DFT results

When an In atom (bonded to 6 O; 3.00 Å from the defect) at interstitial H (charge -1; as H on metal; nearest metals Zn at 1.6 Å, In at 2.1 Å, Zn at 2.8 Å, In at 3.0 Å and Ga at 3.3 Å) in amorphous InGaZnO4 is calculated with r2SCAN (remark: not checked against measurements; a learned potential made the glass; usually not the lowest form at this charge; without the cell's charged background, about 0.2 eV higher per unit of positive charge; with the core hole its sign may differ), the In 1s binding energy shift in the initial-state approximation, relative to the In mean in the pristine film is 0.05 eV and the initial-state In 1s core-level binding energy shift relative to the same atom in the defect-free structure is 0.36 eV.